When a lutetium interstitial in Al2 Lu1 (space group Fd-3m) is calculated with r2SCAN meta-GGA (remark: not checked against measurements; its lowest form is Lu on Al's site plus Al interstitial), the effective energy of formation of the defect at 300 °C, stoichiometric crystal is 4.99 eV and the E_bind for Lu on Al's site and Al interstitial (isolated defects minus complex) is 0.83 eV. When a Cl atom (bonded to Al, and to Al of the surface) of intact adsorbed AlCl3 on amorphous Al2O3 with 7.2 F atoms/nm² (θ = 0.90 nm⁻²) is calculated with HSE06 ΔSCF on r2SCAN+rVV10 geometries (remark: not checked against measurements; one small patch, and a learned potential made the glass; the surface is metastable, as it has a lower form; a bond of the surface opens), the Cl 2p3/2 XPS chemical shift referenced to the Cl atom bonded to Al in the free AlCl3 molecule is -0.27 eV. We ran harmonic transition-state theory on RPBE//rev-vdW-DF2 on the reaction Al(CH3)3* → Al(CH3)2* + CH3* on Al/Ni-terminated NiAl(110) precovered with 7.5 CH3 per nm² (A = 0.94 nm²) (remark: the barrier may be too high, as the path starts above the reactants' lowest state; the saddle has no imaginary mode on a rigid slab; may be too fast, as any rise to the separated fragments isn't counted) and found that its log10(reaction probability per collision from the gas) at 300 °C, site blocking by the layer ignored is -28.5. We ran harmonic transition-state theory on optB88-vdW//rev-vdW-DF2 on Pt(PF3)* fragmentation yielding Pt* and PF3* on PtSi(011) with Si as the terminating layer (crystal axes b < a < c) (remark: the same calculation in rev-vdW-DF2 missed its lab check on barriers) and found that its base-10 logarithm of the forward reaction rate constant in s⁻¹ at 200 °C is -2.0, its base-10 logarithm of the forward reaction rate constant in s⁻¹ at 300 °C is 0.7, its base-10 logarithm of the forward reaction rate constant in s⁻¹ at 400 °C is 2.6 and its log₁₀(k_−1/s⁻¹), reverse step, per site with θ = 1 for each reacting adsorbate, T = 300 °C is 13.1. When an interstitial hydrogen atom in ferroelectric orthorhombic hafnium(IV) oxide (charge -1, C1 symmetry, local vibrational mode: the 2nd highest of 3) is calculated with r2SCAN meta-GGA, the harmonic wavenumber ν̃ is 1337 cm^-1, the harmonic vibrational frequency (96-site supercell, single k-point) is 1359 cm^-1 and the harmonic LVM frequency ω after D-for-H substitution at the defect is 967 cm^-1. We ran r2SCAN+rVV10 on the reaction [C6H17N2Si]* + RuCpEt(CO)2 → [C6H17N2Si]Ru(C5H5)Et(CO)* + CO (RuCpEt(CO)2 = dicarbonyl(cyclopentadienyl)(ethyl)ruthenium) at a full inhibitor layer of bis(dimethylamino)dimethylsilane (bound by SiMe2(NMe2)2 → SiC6H17N2* + ½ H2; 1.9 per nm²) on clean ruthenium (0001) surface (supercell area of 1.57 nm²) (remark: an unconfirmed saddle) and found that its transition-state Bader charge of the reacting N atom is -1.43 e, its transition-state Bader charge of the reacting Ru atom is 0.83 e and its transition-state Bader charge of the reacting C atom is 1.08 e. When HCOOH on a Si(100)-(2×1) slab whose dimers each hold one NH2 and one H, with all NH2 on the same side of the row (non-dissociative adsorption, θ = 0.85 nm⁻²) is calculated with ωB97M-V//r2SCAN+rVV10 (remark: not checked against measurements; at best metastable, as a reacted form is lower in r2SCAN+rVV10), the energy of adsorption, negative when adsorption is favorable is -0.62 eV. When (111)-oriented bixbyite In2O3 hydroxylated to 3.4 bridging OH per nm² and then covered with 3.4 adsorbed HCl per nm² (cell area 1.78 nm²) is calculated with HSE06//r2SCAN+rVV10 (remark: a rebuilt layer, which a real surface needn't reach), the vacuum level shift relative to the unmodified surface, referenced to the electrostatic potential deep in the slab is 1.63 eV. We ran HSE06 on r2SCAN geometries on an O atom (bonded to 4 In at 2.15 to 2.34 Å) in amorphous oxide with a metal composition of In:Ga:Zn = 3:1:2 (pristine, quenched model 7) (remark: such values missed their lab check; a learned potential made the glass) and found that its ¹⁷O QCC (C_Q) is -1.71 MHz. When a substitutional molybdenum impurity at the silicon site in beta-carborundum (1×10^20 uncharged defects per cm³, each with 2 unpaired electrons) is calculated with HSE06 (partly with r2SCAN force constants) + T-matrix and Boltzmann transport (remark: the same calculation in r2SCAN missed its lab check; leaves out scattering by the defect's spin or reorientation; from a small supercell, whose images affect the defect strongly), the mean rate of pure mass-difference scattering of phonons by defects at 2 THz is 0.47 ns⁻¹, the mean rate of pure mass-difference scattering of phonons by defects at 3 THz is 3.3 ns⁻¹, the mean rate of pure mass-difference scattering of phonons by defects at 4 THz is 19 ns⁻¹, the mean rate of pure mass-difference scattering of phonons by defects at 6 THz is 320 ns⁻¹, the mean rate of pure mass-difference scattering of phonons by defects at 8 THz is 96 ns⁻¹ and the mean rate of pure mass-difference scattering of phonons by defects at 12 THz is 56 ns⁻¹. When the reaction RuCp2 → C10H9Ru* + H* (by C-H scission, on the surface's metal atoms; RuCp2 = bis(cyclopentadienyl)ruthenium) at a full inhibitor layer of bis(dimethylamino)dimethylsilane (bound by SiMe2(NMe2)2 → SiC4H12N* + C2H6N*; 1.1 per nm²), less one molecule per cell, on bare (100) face of TiN (at a gas pressure of 10 Pa, in a 1.78 nm² simulation cell) is calculated with transition-state theory on rev-vdW-DF2//r2SCAN+rVV10 (remark: not checked against measurements; an unconfirmed saddle; other bonds change too; with estimated vibrations), the common logarithm of the rate coefficient for the reverse process (per second) at 250 °C is 10.1. When the reaction Mo(C6H6)(CO)3* + O* → Mo(CO)3* + cyclo[CH(O)CHCHCHCHCH]* on Mo(110) is calculated with r2SCAN+rVV10//rev-vdW-DF2 (remark: this method puts whole depositions too far uphill), the ΔE_rxn (species adsorbed separately) is 1.06 eV. When C54 titanium disilicide (space group Fddd) ((110) top surface, current along [1-10], single crystal, fully diffuse surfaces, axes chosen so that a < b < c) is calculated with r2SCAN + a Boltzmann size-effect model (remark: not checked against measurements; its bulk resistivity comes from a calculation that missed its lab check), the ρ(295 K) of a square wire, w = h = 5 nm is 30.9 micro-ohm cm, the ρ(295 K) of a square wire, w = h = 10 nm is 20.8 micro-ohm cm and the ρ(295 K) of a square wire, w = h = 20 nm is 15.7 micro-ohm cm. We ran r2SCAN-D4//ωB97X-D3(BJ) on the gas-phase ion-pair formation e⁻ + SnF4(NH3) → SnF3(NH3)⁺ + F⁻ + e⁻ (remark: not checked against measurements) and found that its thermochemical threshold E_th(0 K) is 9.30 eV. When Na/Ga co-substituted wurtzite ZnO with cation-site fractions of 25% Na and 25% Ga (zero external stress, single Zn24Na12Ga12O48 SQS cell, lowest-lying free (unconstrained) switching path found, 48-f.u. cell) is calculated with HSE06 on r2SCAN+rVV10 geometries (remark: not checked against measurements), the ΔE_sw (switching barrier) is 29.2 meV per formula unit. We ran r2SCAN+rVV10 on layered hexagonal (held flat) Ga0.75Sc0.25N with Lu on 12.5% of the cation sites (stress-free, one quasi-random Ga30Sc12Lu6N48 cell) (remark: not checked against measurements) and found that its cell parameter a is 3.486 angstrom and its cell parameter c is 4.597 angstrom. We ran LDA on r2SCAN+rVV10 geometries on an antipolar Pbca ZrO2 (100) slab in vacuum (6 cation layers) (hkl in the 10.1 × 5.3 × 5.1 Å cell setting, O → 2 Cl substitution at a coverage of 1 per 27 Å² on each surface) (remark: not checked against measurements) and found that its surface formation energy (mean of both faces, relative to the crystal and free HCl and H2O at 0 K) is 0.90 J m⁻², its energy above the monoclinic bulk (space group P21/c), with HCl and H2O referenced to the free molecules at 0 K is 275.5 meV per cation, its energy of the parent bulk crystal relative to the bulk monoclinic (P21/c) phase is 26.4 meV per cation, its substitution energy per O replaced with 2 Cl, relative to the clean slab, with HCl as reactant and H2O as by-product (negative if exothermic) is -1.761 eV and its magnitude of the vacuum-level offset between the two faces is 0.00 eV. We ran LAK on r2SCAN geometries on an O atom (bonded to 3 In; 3.11 Å from the defect) at interstitial H (charge -1; as H on metal; nearest metals Ga at 1.6 Å, Zn at 2.1 Å, Ga at 3.2 Å, Zn at 3.4 Å and In at 3.7 Å) in low-density amorphous InGaZnO4 (4.75 g/cm³) (remark: such values missed their lab check; a learned potential made the glass; usually not the lowest form at this charge) and found that its ¹⁷O QCC (C_Q) is 4.63 MHz. We ran r2SCAN+rVV10//rev-vdW-DF2 on the elementary step *RuCl4 + *SiCl3 → *RuCl3 + *SiCl4 on the Ru–Si-terminated RuSi(110) surface (CsCl structure) (remark: this method puts whole depositions too far uphill) and found that its ΔE_rxn (species adsorbed separately) is 1.08 eV. When the Si(OSiH3)2(OH)-NHSiH3 + OH⁻ reaction in water (Si–N cleavage, silicon oxynitride cluster model) (associative pathway, 3 additional explicit waters, etchant concentration 1 mol/L) is calculated with ωB97M-V/C-PCM//B3LYP-D4 (remark: this method missed its lab check; ωB97M-V's Si-N barriers are far below those from measured etch rates), the Gibbs free energy of activation ΔG‡ at 25 °C for the greatest climb from the reactants or any previously reached minimum is 43.6 kJ mol⁻¹ and the log10 of the pseudo-first-order Eyring rate constant per bond in s⁻¹ at 25 °C and 1 mol/L etchant is 5.2. We ran B2GP-PLYP-D3(BJ)//ωB97X-D3(BJ) on the gas-phase dissociative ionization e⁻ + WF5(OiPr) → WF4(OiPr)⁺ + F + 2 e⁻ (remark: not checked against measurements) and found that its thermochemical threshold E_th(0 K) is 12.46 eV. When c-C(C)CHCHCHCH/Rh(111) is calculated with optB88-vdW//rev-vdW-DF2 (remark: the same calculation in rev-vdW-DF2 missed its lab check), the ΔE_f [CH4(g)/H2(g) reference] is 5.82 eV. When a peroxo species hosting self-trapped holes (charge state +2) in amorphous In-Ga-Zn-O (cation composition 3:2:1) (on atoms within a few Å of an O site at the top of the valence band, originally bonded to Zn at 1.90 Å, Ga at 1.90 Å, Zn at 1.97 Å, In at 2.18 Å) is calculated with HISS (remark: a learned potential made the glass; not checked against measurements, and a related check on crystals missed; one site in one model), the (2+/0) level's depth below the conduction band minimum is 1.99 eV and the (2+/0) level relative to the valence band maximum is 1.33 eV. We ran HISS on an O vacancy with added N near the interface of amorphous Al2O3 on amorphous In3GaZn2O8 (0.6 Å into the amorphous In3GaZn2O8 from interface 2) (remark: one site in one model; a metastable level in HSE06; includes a wider rearrangement of the stack; the same calculation in HSE06 missed its lab check) and found that its ε(+3/+2) − E_VBM, a-In3GaZn2O8 is 1.99 eV and its ε(+2/+1) − E_VBM, a-In3GaZn2O8 is 1.92 eV. When an O atom (neighbours Ga at 1.87 Å (which has 4 O), Zn at 2.01 Å (5 O), Zn at 2.02 Å (4 O), Zn at 2.09 Å (4 O)) in amorphous oxide with a metal composition of In:Ga:Zn = 1:1:4 (defect-free, melt-quenched sample 3, broadened by 1 eV, energy scale aligned to the experimental peak of ZnO) is calculated with r2SCAN with half a core hole (remark: not checked against measurements; a learned potential made the glass), the O K-edge XAS peak cross-section (1st of 3 peaks) is 1.17 Mb, the peak absorption cross section at the oxygen K edge (2nd peak out of 3) is 0.96 Mb and the maximum cross-section of the 3rd of 3 peaks in the O K-edge absorption spectrum is 0.65 Mb. We ran r2SCAN-D4//ωB97X-D3(BJ) on gas-phase PdOF fragmenting into PdF and atomic oxygen (remark: not checked against measurements) and found that its ΔE_diss(0 K) is 3.55 eV. When an In atom (bonded to 6 O; to 7 O without the defect; 3.92 Å from the defect) at an O vacancy (charge +2; the missing O was bonded to 2 In and 2 Zn; nearest metals In at 2.0 Å, Zn at 2.3 Å, Zn at 2.3 Å, In at 3.0 Å and Zn at 3.4 Å) in amorphous oxide with a metal composition of In:Ga:Zn = 3:1:1 is calculated with r2SCAN meta-GGA (remark: such values missed their lab check, which had only other elements; a learned potential made the glass; includes a lasting rearrangement of the glass), the quadrupole coupling constant C_Q of ¹¹⁵In is 334 MHz and the electric-field-gradient (EFG) asymmetry η is 0.85. When one S adatom on unsupported puckered single-layer SnS is calculated with r2SCAN+rVV10 + spin-orbit coupling (remark: one charge is never the lowest in HSE06 (negative U); an unsure charge correction; such values missed their lab check), the (2+/+) level relative to the valence band maximum is -0.24 eV, the (2+/+) level's depth below the conduction band minimum is 2.02 eV and the (+2/+1) transition level referenced to vacuum is -5.20 eV. We ran PBE0-D3(BJ) on the gas-phase reaction [InCl2I]2 → 2 InCl2I and found that its heat of dissociation at 298 K is 119.5 kJ mol⁻¹ and its ΔrS(298 K, 1 bar) is 183 J/(mol K). We ran r2SCAN+rVV10 on Y–Ti co-doped polar o-phase ZrO2 (Pca2_1) with Y on 12.5% and Ti on 6.25% of cation sites, compensated by vacancies on 3.12% of O sites (fully relaxed Zr26Y4Ti2O62 supercell, one special quasi-random structure) (remark: the polar phase is strongly distorted) and found that its average QTAIM atomic charge of Y is 2.25 e, its average QTAIM atomic charge of Zr is 2.68 e, its average QTAIM atomic charge of Ti is 2.33 e and its average QTAIM atomic charge of O is -1.34 e. When V solute atom at an Ir lattice site, coherent TB on (111), in Ir (iridium) (space group Fm-3m) is calculated with PBEsol on r2SCAN geometries (remark: not checked against measurements; the reference site may not be converged), the E_seg at the site nearest the fault plane, negative for binding is -0.128 eV and the segregation energy at the lowest-energy site near the fault (negative = bound) is -0.124 eV. When a lone C ad-atom directly on AlN(10-10), with no layer in between is calculated with transition-state theory on PBEsol with r2SCAN+rVV10's prefactor (remark: the same calculation in r2SCAN+rVV10 missed its lab check on barriers), the site-to-site jump frequency per path along the second-easiest direction at 25 °C is 1.9e-27 s⁻¹, the site-to-site jump frequency per path along the second-easiest direction at 100 °C is 1.8e-19 s⁻¹, the site-to-site jump frequency per path along the second-easiest direction at 250 °C is 2.5e-10 s⁻¹ and the site-to-site jump frequency per path along the second-easiest direction at 400 °C is 2.9e-05 s⁻¹.